Calculated properties

formula	case	method	remark	C 1s core-electron binding energy (CEBE) from the adsorbate-free substrate's vacuum level on a scale anchored to one measured line [eV]
hydroxylated α-cristobalite SiO2(101) (single silanols, 4.9 OH/nm²)	C atom (in C13H17HfO4; bonded to H, 2 C and Hf; C-C 1.48 to 1.54 Å, C-Hf 2.29 Å) of the adsorbed product of the step O-Hf(MeCp)2(OMe)* + O3 → O-Hf(MeCp)(OMe)(MeCpO3)* (earlier: Hf(MeCp)2Me(OMe) binds at O-H and loses Me as CH4), areal coverage of 0.61 per square nanometer	HSE06 ΔSCF on r²SCAN+rVV10 geometries	its lab check passed, but had no case like this; the product may have lower forms	289.28